First-principles data

one F atom on free-standing monolayer h-BN with a four-atom hole (one N and its three neighbours) by r²SCAN+rVV10 (remark: not checked against measurements; roughly relaxed, and needn't be a minimum or a saddle) -> energy versus the free atom at the pore neck of the widest channel 0.29 eV
one yttrium atom on an unsupported 1T-PtS2 monolayer with two sulfur vacancies, one on each side, at the closest possible distance by RPBE on r²SCAN+rVV10 geometries (remark: the same calculation in r2SCAN+rVV10 missed its lab check; the empty opening is metastable) -> transition-state energy relative to the isolated atom, for passage through the sheet -4.86 eV, transition-state energy for passing through the sheet, relative to an adatom on the pristine sheet -1.09 eV